Calculated properties

Calculations on a bilayer of GaSe-type GaInTe2 (Te-Ga-In-Te from the bottom) with its upper layer shifted 1/6 of the cell's long diagonal from AbbA AbbA stacking (sites lettered from the bottom, anions in capitals, AbbA BccB is at 1/3) with r2SCAN+rVV10 (remark: not checked against measurements) yield a total energy relative to the AbbA BccB-stacked bilayer of 58.77 meV per unit cell, an interlayer spacing d (between the facing atomic planes) of 3.930 Å and a Δφ (electrostatic potential in vacuum, above minus below) of -223.4 mV.